r²SCAN+D4 predicts that the Al$_5$NAs$_4$ (010) surface (Cm) (7.7 Å film) (remark: doubtful: it includes the strain energy of another functional's geometry) has a surface energy σ of 0.81 J/m².

PET-OMat-S (machine-learned potential) predicts that the In$_4$Sr$_3$Ge$_2$ (110) surface (C2/m) (8.6 Å film) has a surface energy σ of 0.51 J/m².

PBEsol+D3(BJ) predicts that the ordered MgSe$_{0.25}$Te$_{0.75}$ (11$\bar{2}$0) surface (R3m) (4.5 Å film) (remark: doubtful: it includes the strain energy of another functional's geometry) has a surface energy σ of 0.54 J/m².

DFT-HSE06 predicts that the SnGaCu (11$\bar{2}$0) surface (R$\bar{3}$m) (10.7 Å film) (remark: doubtful: it includes the strain energy of another functional's geometry) has a surface energy σ of 0.67 J/m².